With DFT-PBEsol, we obtain for the (010) surface of UReB4 in Cmmm (13.9 Å film) a work function of 3.19 eV. With N12, we obtain for the (100) surface of Sr2Cu in I4/mcm (11.4 Å film) (remark: doubtful: the cells may differ in a second way, such as a distortion that only some of them made, so their differences needn't come from the stated change) a work function of 2.31 eV. Calculations on TiMoSi₄ (001) in C2/m, no. 12 (d_slab = 21.2 Å) with DFT-r2SCAN yield a work function of 4.37 eV. Calculations on CoCu₄Al₅ (100) in C2/m, no. 12 (d_slab = 20.0 Å) with DFT-HSE06 yield a work function of 4.05 eV. Calculations on TiAu₃Zn₃ (10-11) in R-3, no. 148 (d_slab = 11.0 Å) with DFT (LDA) yield a work function of 4.43 eV. Calculations on the (100) surface of Zr2TiSi2 in P4/mbm (6.8 Å film) with DFT-PBEsol yield a work function of 3.56 eV. With optB88-vdW, we obtain for Pd₂Au₂AgCu₂ (001) in C2/m, no. 12 (d_slab = 17.7 Å) a work function of 5.15 eV. With r2SCAN+SOC, we obtain for CaZrIr₂ (110) in P4/mmm, no. 123 (d_slab = 6.8 Å) a work function of 3.77 eV. Calculations on Ag₇Cu₂ (100) in C2/m, no. 12 (d_slab = 13.0 Å) with DFT-r2SCAN (remark: doubtful) yield a work function of 4.08 eV. Calculations on Ti₃MoC₄ (010) in C2/m, no. 12 (d_slab = 7.6 Å) with DFT-HSE06 yield a work function of 3.89 eV. With DFT (LDA), we obtain for HgCd₂ (001) in I4/mmm, no. 139 (d_slab = 17.3 Å) a work function of 4.15 eV. Calculations on the (110) surface of Hf2Au3 in P4/nmm (9.9 Å film) with DFT-HSE06 yield a work function of 4.52 eV. With r2SCAN+D3(BJ), we obtain for 4H hexagonal metallic silver (10-11) (d_slab = 4.2 Å) (remark: doubtful) a work function of 4.49 eV. Experiment gives Ag (Fm-3m) a work function of 4.7 eV (clean surface). With MS-B86bl, we obtain for Nb₂Mo (001) in I4/mmm, no. 139 (d_slab = 19.4 Å) a work function of 3.63 eV. With DFT (LDA), we obtain for Nb₂Ni (101) in I4/mcm, no. 140 (d_slab = 11.4 Å) a work function of 4.38 eV. With r2SCAN+SOC, we obtain for AuGeP₂ (110) in I-42d, no. 122 (d_slab = 5.9 Å) a work function of 5.18 eV.